{"formula": "PdTe", "sg": "R-3m", "experimental value": "PdTe (NiAs type, P63/mmc): band gap = 0 eV (a metal, no gap)", "xc": "hybrid DFT (HSE06)", "calculated Eg [eV]": 0.0}
{"formula": "orthorhombic Mg3SSe2", "sg": "Immm, no. 71", "xc": "DD-RSH-CAM", "calculated Eg [eV]": 3.2}
{"formula": "TiTaRe2Mo4", "sg": "R-3m", "xc": "r2SCAN+rVV10", "calculated Eg [eV]": 0.0}
{"formula": "trigonal InGaBi2", "sg": "P3m1, no. 156", "xc": "DFT (PBEsol)", "calculated Eg [eV]": 0.0}